{"compound": "zinc-blende ZnS", "space_group": "F-43m", "system": "Cl on S's site next to Na on Zn's site, charge 0, atom: Na with 1 Cl at 2.55 Å and 3 S at 2.56 Å, part of the defect", "method": "HSE06 ΔSCF on r²SCAN geometries", "remark": "such values missed their lab check, which had only other elements", "Na 1s core-level binding energy shift relative to substitutional Na on the Zn site in charge state -1 [eV]": 0.96}